Compound	Symmetry	Case	Method	Remark	Result
Ge1 Nb2 Ni2 Si1	P4mm, tetragonal	Ti_Nb center (next to 4 Ge, 4 Nb, 4 Ni and 1 Si), sublattice concentration 1/8	r2SCAN+SOC	-	N(E) within ~0.4 eV of EF 0.694 states/eV per atom
Ge1 In2 Sn1 Te4	P2/m, monoclinic	Bi_Te center (next to 2 Ge, 3 In and 1 Sn), doped with 12.5% bismuth	rev-vdW-DF2	-	N(E) within ~0.4 eV of EF 0.459 states/eV per atom
Bi4Sb2S2Te7	P1	-	r2SCAN+D3(BJ)	-	calculated Eg (direct) 0.423 eV
Al1 As2 Ga2 P1	Imm2, orthorhombic	(010) facet, 5.9-Å-thick slab	r2SCAN meta-GGA	-	electron affinity (EA) 4.91 eV
Ni1 Si2 Zr1	Cmcm, orthorhombic	(100) facet, 9.2-Å-thick slab	DFT (PBEsol)	-	E_surf 1.98 J/m2
La2 O4 Sr1	Fd3̄m, cubic	Hf_La center, sublattice concentration 1/8	r2SCAN meta-GGA	doubtful	energy of substitution 0.79 eV
Ag1 Cu2 In2 Sn1	P4̄m2, tetragonal	-	r2SCAN meta-GGA	-	V/N 20.0 Å³ per atom
Hf1 Pd3	-	(0001) film, ≈12 Å thick, Pd → Ag substitution at the outermost Pd sites	r2SCAN meta-GGA	-	calculated band gap Eg 0.00 eV
ZnN6	P1	C substituting for N (site 5 of 8), 1 in 24	HSE06 hybrid DFT	-	energy of substitution 2.05 eV
Al3 Hf3 Ir2 Rh1	P6̄2m, hexagonal	(101̄0) facet, 18.6-Å-thick slab	HSE06 hybrid DFT	doubtful: it includes the strain energy of another functional's geometry	E_surf 2.42 J/m2
As4 Cd1 Ge1 In2	I4̄2m, tetragonal	-	HSE06 hybrid DFT	-	calculated Eg (direct) 0.403 eV
V5Ru6Si	Cmmm	(010) surface, 12.7 Å film	r2SCAN meta-GGA	-	E_surf 2.72 J/m2
MgZr3C2	P63/mmc	neutral Mg-on-Zr antisite (6-fold site), 36-atom cell	DFT (PBEsol)	-	N(E) within ~0.4 eV of EF 0.585 states/eV per atom
Ir1 Y5 Zn4	P4/mmm, tetragonal	neutral Zn_Y center (site 3 of 3), 40-atom host supercell	r2SCAN meta-GGA	-	average outward movement of the atoms coordinating the defect site -0.133 Å; maximum host-atom displacement 0.361 Å
Al7 As4 Sb3	Cm, monoclinic	neutral Sb_As center (site 1 of 4), 28-atom host supercell, chemical potentials taken from the elemental phases	optB88-vdW	doubtful: it includes the strain energy of another functional's geometry	defect formation enthalpy ΔHf 0.79 eV
As3 Ga5 Te3	Pmm2, orthorhombic	neutral V_Te center (3-fold site), 66-atom host supercell	DFT-LDA	-	N(E) within ~0.4 eV of EF 0.110 states/eV per atom
Cu3Au-type TiPt₃	-	Pb_Ti center, sublattice concentration 1/8	r2SCAN meta-GGA	doubtful	N(E) within ~0.4 eV of EF 0.558 states/eV per atom
Cd2 Mg2 Se1 Te3	C2, monoclinic	I_Te center (site 2 of 3), sublattice concentration 1/12	HSE06 hybrid DFT	-	calculated largest Eg near the Fermi energy 1.956 eV; calculated HOMO-LUMO gap 0.000 eV
Si11 Sn1	C222, orthorhombic	neutral V_Sn center, 48-atom host supercell	DFT-LDA	doubtful	net spin magnetization integrated over the cell 0.003 Bohr magnetons
body-centered cubic vanadium	-	W_V center, sublattice concentration 1/32	r2SCAN meta-GGA	-	N(E) within ~0.4 eV of EF 1.550 states/eV per atom
Mg1 Sn5 Te6	C2/m, monoclinic	-	DFT (PBEsol)	-	heat of formation -0.37 eV per atom
KCl3	P-1	Te substituting for Cl (4-fold site), 1 in 24	DFT-LDA	-	net spin magnetization integrated over the cell 1 Bohr magnetons; maximum site-projected spin moment 0.832 Bohr magnetons
C1 In2 Ti4	I4₁/amd, tetragonal	Nb_Ti center (13-fold site), sublattice concentration 1/16	DFT (PBEsol)	-	energy of substitution 0.38 eV
Ag2 Ga2 Se3 Te1	C2, monoclinic	Sn_Ga center, sublattice concentration 1/8	revTPSS	doubtful: it includes the strain energy of another functional's geometry	energy of substitution 1.08 eV
Pb4SnS4Se	C2/m	neutral S vacancy (next to 6 Pb), 30-atom cell	r2SCAN meta-GGA	-	calculated largest Eg near the Fermi energy 0.539 eV; calculated HOMO-LUMO gap 0.539 eV
Be1 Te2 Zn1	Pmc2₁, orthorhombic	neutral Zn_Te center (site 1 of 2), 32-atom host supercell	r2SCAN+rVV10	doubtful: the result may have an error that comes from the set-up or the analysis	maximum site-projected spin moment 0.207 Bohr magnetons
Pd1 Si1 Zr1	P6̄2m, hexagonal	(101̄0) facet, 5.7-Å-thick slab	r2SCAN+SOC	-	work function Φ 3.32 eV
SrCaB4C4	I422	-	DFT (PBEsol)	-	polycrystalline longitudinal sound velocity 9.004 km/s; polycrystalline transverse sound velocity 5.421 km/s; ΘD (elastic) 801.4 K
Ta5Mo4Co	P4/mmm	-	vdW-DF3-opt1	-	N(E) within ~0.2 eV of EF 0.707 states/eV per atom
C1 Hf2 N2 V1	P3m1, trigonal	(112̄0) facet, 9.4-Å-thick slab	SG4	doubtful: it includes the strain energy of another functional's geometry	E_surf 3.06 J/m2
CrWN2	Cm	Fe substituting for Cr, 1 in 8	SOGGA	doubtful: it includes the strain energy of another functional's geometry	energy of substitution 0.76 eV
Ag1 F6 Rb2 Sc1	R3̄, rhombohedral	neutral Sc_Ag center, 40-atom host supercell	DFT (PBEsol)	doubtful: the moment doesn't fit the electron count, so bands are partly filled on this k-mesh	calculated largest Eg near the Fermi energy 3.069 eV; calculated HOMO-LUMO gap 0.000 eV